Calculated properties

Compound	System	Functional	Remark	E(relaxed slab) + E(departed species at rest) − E(initial slab) − E(free projectile) [eV]
fluorinated monoclinic HfO2(-111) at a coverage of 18.3 F nm⁻²	one impact of a neutral 25 eV Ar atom, incident along the normal, on a line that passes 1.14 Å from F 1.0 Å above the top and 1.30 Å from Hf 0.5 Å below the top, slab at 0 K	r2SCAN+rVV10 on r2SCAN geometries	not checked against measurements; one trajectory, not a mean; too near zero to tell its sign	0.02
clean Si(100) surface with the p(2×2) buckled-dimer reconstruction	one impact of a neutral 50 eV Ar atom, incident along the normal, on a line that passes 1.79 Å from Si at the top and 0.84 Å from Si 1.4 Å below the top, slab at 0 K	PBEsol on r2SCAN geometries	not checked against measurements; one trajectory, not a mean	8.00